{"formula": "MgZnSe2", "sg": "No. 156", "case": "substitutional P on the Se site (next to 1 Mg and 3 Zn), 1 out of 18", "xc": "HSE03", "remark": "doubtful", "net spin moment of the cell [μB]": 1}
{"formula": "Y2Sc2GaN5", "sg": "No. 166", "case": "neutral Sc self-interstitial, 30-atom supercell, referenced to the pure elements", "xc": "LDA", "remark": "doubtful: it includes the strain energy of another functional's geometry", "formation energy [eV]": -0.4}
{"formula": "Ti2Co", "case": "(001) film, ~10 Å thick ({100} of the parent cubic lattice), outermost Ti replaced by Nb", "xc": "r²SCAN", "density of states within about 0.2 eV of the Fermi level [states/eV per atom]": 1.075, "spin polarisation near the Fermi level [%]": 5.27, "largest spin moment on one atom [μB]": 1.525}
{"formula": "Ga6NP3As2", "sg": "No. 1", "case": "neutral N-on-P antisite defect (site 2 of 3), 24-atom supercell, referenced to the pure elements", "xc": "WC", "remark": "doubtful: it includes the strain energy of another functional's geometry", "formation energy [eV]": 1.3}